Computed values

formula, symmetry, system, expt., functional, remark, result
Mg2Cd3ZnTe6, "P-4m2, no. 115", -, -, vdW-DF3-opt1, -, volume per atom 32.7 Å^3/atom
LiBa2CuAs2, "P-6m2, no. 187", -, -, HSE12s, -, computed band-gap energy 1.04 eV
TiPtSi, F-43m, +3% biaxial strain in the (110) plane, -, DD-RSH-CAM, -, computed Eg^dir 2.011 eV
Sr2In2O5, C2/m, -, -, DFT-r2SCAN, -, electron effective mass m* 0.29 mₑ
In2AlP2As, "I-4m2, no. 119", "biaxial ε∥ = +0.8%, (001) plane", -, DFT-r2SCAN, -, strain energy per atom 0.977 meV/atom; ⟨σ∥⟩ (tension positive) 0.798 GPa
Ge5Si2C, "Cmm2, no. 35", -, -, DFT (LDA), -, N(E) within ~0.2 eV of EF 0.056 states/eV per atom
SrCaNI, "R-3m, no. 166", -, -, DFT-PBEsol, -, lowest zone-center optical phonon frequency (negative if imaginary) 49.01 cm^-1; average electronic part of the relative permittivity 5.788; directionally averaged long-wavelength refractive index 2.406; optical birefringence (extraordinary minus ordinary) -0.006
La4Ru4Si3Ge, I4mm, -, -, PET-OMAD-S (machine-learned potential), -, formation energy per atom -0.82 eV atom⁻¹
ordered Mg0.5Zn0.5S0.5Se0.5, "R3m, no. 160", "biaxial ε∥ = -2.4%, (10-10) plane", -, DFT-r2SCAN, -, volume per atom 22.1 Å^3/atom
Sc3PdNi2, "P4/mmm, no. 123", -, -, DFT-HSE06, -, formation energy per atom -0.68 eV atom⁻¹
W3VCN, "Imm2, no. 44", "biaxial ε∥ = -3%, (010) plane", -, DFT-r2SCAN, -, cell length a 4.089 Å; b 4.308 Å; c 7.632 Å; crystal density 15.53 g/cm^3; mean nearest-neighbor separation 2.026 Å; smallest first-neighbour distance of carbon 2.038 Å
CdIrZn2, "I-4m2, no. 119", -, -, DFT-PBEsol, without LO-TO splitting, highest phonon wavenumber at q = 0 (without LO–TO splitting) 201 cm^-1
AlB2-type ZrB2, -, -, -, PET-MAD-S 1.6 (machine-learned potential), without LO-TO splitting, highest phonon wavenumber at q = 0 (without LO–TO splitting) 680 cm^-1
Sn2CGe, "R3m, no. 160", -, -, DFT-HSE06, -, computed band-gap energy 0.00 eV
CaC2N2Se2, C2/c, -, -, DFT (LDA), -, volume per atom 17.0 Å^3/atom
InS, "R-3m, no. 166", "biaxial ε∥ = -2%, (0001) plane", -, PET-OMAD-S+D3(BJ) (machine-learned potential), -, lowest zone-center optical phonon frequency (negative if imaginary) 68.49 cm^-1
HfWSi, "Pnma, no. 62", -, -, PET-OMat-S (machine-learned potential), -, formation energy per atom -0.61 eV atom⁻¹
K4AuHCl2, P2/m, -, -, DFT-PBEsol, -, electron effective mass m* 0.53 mₑ
CaLaIrCu, Amm2, -, -, PET-MAD-S 1.6 (machine-learned potential), -, lowest zone-center optical phonon frequency (negative if imaginary) 85.99 cm^-1
NbRu7, "P-6m2, no. 187", -, -, DFT-PBEsol, without LO-TO splitting, highest phonon wavenumber at q = 0 (without LO–TO splitting) 267 cm^-1
ordered In0.8Al0.2As, "I-4, no. 82", -, -, GW (G₀W₀@HSE06), -, computed Eg^dir 0.935 eV
Bi2S2Se, "R-3m, no. 166", +1.6% [1-100] uniaxial strain, -, r2SCAN+D3(BJ), -, c 28.23 Å; crystal density 6.845 g/cm^3; mean nearest-neighbor separation 2.799 Å; smallest first-neighbour distance of sulfur 2.731 Å; maximum first-shell bond length around sulfur 2.749 Å; mean strain normal to the load axis -0.538 %
Ta2ZnAl, Amm2, +3% biaxial strain in the (001) plane, -, PET-MAD-S 1.6 (machine-learned potential), -, volume per atom 16.7 Å^3/atom
c-Zr3N4, I-43d, +2% biaxial strain in the (001) plane, "unstrained Zr3N4 (cubic (c-Zr3N4), I-43d): band gap 1.6 eV", DFT-HSE06, -, computed band-gap energy 1.46 eV